Calculated properties

DSH run on FeSi₂ [Cmce] finished: calculated smallest direct gap = 1.573 eV [expt.: smallest direct gap 0.85 eV (beta, optical)]
rev-vdW-DF2 run on POI₃ [Pmn2₁] finished: volume = 37 Å³ per atom